Computed values

According to HSE06+D3(BJ), RbTaOBr4 in C2, no. 5 (remark: doubtful) has a hole mass (harmonic mean over directions) of 1.353 m_e.
At the LDA level, ScTaN2O in Fmm2, no. 42 (remark: doubtful) shows a hole mass (harmonic mean over directions) of 1.767 m_e.
According to r2SCAN, SnSiSe4 in I-4 (remark: doubtful) has a hole mass (harmonic mean over directions) of 0.711 m_e.
According to LAK, Pb4Se2STe in Cmmm (remark: doubtful) has a hole mass (harmonic mean over directions) of 0.184 m_e.
According to PBEsol, RbKLi2Te2 in P4mm, no. 99 (remark: doubtful) has a hole mass (harmonic mean over directions) of 0.762 m_e.
According to r2SCAN, CdSrICl3 in R3m, no. 160 has a hole mass (harmonic mean over directions) of 0.922 m_e.
At the LDA level, RbNaCdTe2 in I-4m2, no. 119 shows a hole mass (harmonic mean over directions) of 0.641 m_e.
According to mTASK, Rb2TlPO4 in Imm2 (remark: doubtful) has a hole mass (harmonic mean over directions) of 1.940 m_e.
At the vdW-DF-C09 level, Cs2MgI3Br in Immm, no. 71 (remark: doubtful) shows a hole mass (harmonic mean over directions) of 2.574 m_e.
At the LDA level, Sr3BrCl5 in Amm2 (remark: doubtful) shows a hole mass (harmonic mean over directions) of 2.107 m_e.
According to AM05, NaAuPbSe2 in P2/c, no. 13 has a hole mass (harmonic mean over directions) of 0.494 m_e.
At the r2SCAN level, In3Ga2AlSb6 in P-4m2, no. 115 shows a hole mass (harmonic mean over directions) of 0.057 m_e.
At the PBEsol+D3(BJ) level, BeCd3TeS3 in R3m (remark: doubtful) shows a hole mass (harmonic mean over directions) of 0.379 m_e.
At the rev-vdW-DF2 level, LuWN3 in Pm, no. 6 shows a hole mass (harmonic mean over directions) of 0.458 m_e.
At the PBEsol level, Bi2O2ClI in P4mm, no. 99 (remark: doubtful) shows a hole mass (harmonic mean over directions) of 0.651 m_e.
At the SCAN+rVV10 level, KTlS2 in P-6m2, no. 187 shows a hole mass (harmonic mean over directions) of 1.274 m_e.
According to r2SCAN, MgZnHgO3 in P2/m, no. 10 (remark: doubtful) has a hole mass (harmonic mean over directions) of 1.152 m_e.
At the PBEsol level, RbBaAs in F-43m (remark: doubtful) shows a hole mass (harmonic mean over directions) of 1.077 m_e.
At the HSE06+D3(BJ) level, Bi3SbS4Te2 in Pm, no. 6 (remark: doubtful) shows a hole mass (harmonic mean over directions) of 0.455 m_e.
At the r2SCAN level, RbNaCu2Se2 in P-3m1, no. 164 shows a hole mass (harmonic mean over directions) of 0.200 m_e.
According to r2SCAN, K2AuCuS2 in C2/m, no. 12 (remark: doubtful) has a hole mass (harmonic mean over directions) of 0.436 m_e.
At the HSE06 level, Sr2CaMgZn2N4 in Amm2, no. 38 shows a hole mass (harmonic mean over directions) of 0.695 m_e.
At the OFR2 level, AgYS2 in I41/amd, no. 141 shows a hole mass (harmonic mean over directions) of 0.473 m_e.
According to LDA, Pb4CdSTe4 in R3m, no. 160 has a hole mass (harmonic mean over directions) of 0.173 m_e.